First-principles data

crystal & case & method & remark & total energy referenced to the monoclinic film [meV per formula unit] \\
\hline
antipolar orthorhombic Pbca Hf$_{0.5}$Zr$_{0.5}$O$_2$ with a silicon cation fraction of 6.25% & clamped to the polar phase's (111) plane at +2% biaxial strain, in its own lowest orientation, one quasi-random Hf15Zr15Si2O64 cell & HSE06 on r²SCAN+rVV10 geometries & not checked against measurements & 50.0 \\
polar orthorhombic ZrO$_2$ (space group 29) with a cation-site Si fraction of 6.25% & clamped to the polar phase's (001) plane at 0% biaxial strain, in its own lowest orientation, one quasi-random Zr30Si2O64 cell & LDA & not checked against measurements & 13.0 \\
HfO$_2$ (Pbcn, SG 60) with silicon at 6.25% of cation sites & clamped to the polar phase's (001) plane at +3% biaxial strain, in its own lowest orientation, one quasi-random Hf30Si2O64 cell & r2SCAN & not checked against measurements & 47.6 \\
orthorhombic antipolar Hf$_{0.5}$Zr$_{0.5}$O$_2$ (space group No. 61, Pbca) containing gallium on 6.25% of its cation sites and charge-balancing oxygen vacancies on 1.56% of its O sites & clamped to the polar phase's (111) plane at +3% biaxial strain, in its own lowest orientation, one quasi-random Hf15Zr15Ga2O63 cell & LDA & not checked against measurements & 39.4 \\
orthorhombic antipolar HfO$_2$ (space group No. 61, Pbca) containing aluminum on 6.25% of its cation sites and charge-balancing oxygen vacancies on 1.56% of its O sites & clamped to the polar phase's (111) plane at +3% biaxial strain, in its own lowest orientation, one quasi-random Hf30Al2O63 cell & LDA & not checked against measurements & 46.2 \\